Simulation summary

formula; space group; case; method; remark; result; measured
A15 Zr3Sn; Pm-3n; -; DFT (PBE); -; lowest q = 0 optical phonon frequency ν_opt (minus sign if imaginary) 88.75 cm⁻¹; -
zinc-blende CdS; F-43m; -1.5% biaxial strain in the (001) plane, other dimensions held; DFT (PBE); doubtful; ε(0) 9.8; unstrained CdS (P63mc): static permittivity 9.53 (single crystal, SAW substrate)